First-principles data

crystal	space group	case	theory	remark	result
D022 Al$_3$Ta	-	-	DFT (PBEsol)	-	density of electronic states g(E) within roughly 0.2 eV on either side of the Fermi level 0.156 states/eV per atom; ⟨v$_F$⟩ 3.449 10⁵ m/s
BiHg$_2$	Fd$\bar{3}$m	-	DFT (PBE)	-	density of electronic states g(E) within roughly 0.2 eV on either side of the Fermi level 0.522 states/eV per atom
AuIn3	P63/mmc	-	DFT-LDA	doubtful	density of electronic states g(E) within roughly 0.2 eV on either side of the Fermi level 0.440 states/eV per atom
AgSbSe$_2$	P4/mmm	[110] axis strained uniaxially by +1.5%	DFT (PBEsol)	-	density of electronic states g(E) within roughly 0.2 eV on either side of the Fermi level 0.275 states/eV per atom; ⟨v$_F$⟩ 4.398 10⁵ m/s; elastic strain energy 1.624 meV/atom; uniaxial normal stress (compression negative) 1.577 GPa
InBSb$_2$	P$\bar{4}$m2	[001] axis strained uniaxially by +1.5%	DFT (PBEsol)	doubtful	density of electronic states g(E) within roughly 0.2 eV on either side of the Fermi level 0.147 states/eV per atom
La2Pd2GaAs	Imm2	on the lattice of La2Ni2GaAs	DFT (PBEsol)	-	density of electronic states g(E) within roughly 0.2 eV on either side of the Fermi level 0.538 states/eV per atom
C15 V$_2$Zr	Fd$\bar{3}$m	-0.5% (110) biaxial strain	DFT (PBEsol)	-	density of electronic states g(E) within roughly 0.2 eV on either side of the Fermi level 1.846 states/eV per atom; elastic strain energy 0.185 meV/atom; average in-plane stress (σ$_{xx}$ + σ$_{yy}$)/2 (tensile > 0) -0.415 GPa
BiRu$_3$Hf$_3$AsP	P$\bar{6}$	pressurized to 10 GPa	DFT (PBEsol)	-	density of electronic states g(E) within roughly 0.2 eV on either side of the Fermi level 0.438 states/eV per atom